At the HSE06 level, SiGe4C in P3m1 (at 4.5 GPa) shows a density of states within about 0.2 eV of the Fermi level of 0.053 states/eV per atom.
According to WC, Ga2InBSb4 in Pm (+3% biaxial strain in the (001) plane, other dimensions held) (remark: doubtful: the average over energy may be far from the value at the Fermi level itself, and can even change the other way) has a density of states within about 0.2 eV of the Fermi level of 0.062 states/eV per atom.
At the optB88-vdW level, Ga3AlZn4La2 in C222 (remark: doubtful) shows a density of states within about 0.2 eV of the Fermi level of 0.368 states/eV per atom.
According to r2SCAN, Zr2HfScN in P4/mmm has a density of states within about 0.2 eV of the Fermi level of 0.882 states/eV per atom, a Drude plasma energy (mean over directions) of 3.243 eV, a Drude plasma energy (in the basal plane) of 3.391 eV, a Drude plasma energy (along c) of 2.924 eV, a resistivity times mean free path, ρλ (mean over directions) of 14.51 10⁻¹⁶ Ω m² and a resistivity times mean free path, ρλ (in the basal plane) of 13.06 10⁻¹⁶ Ω m².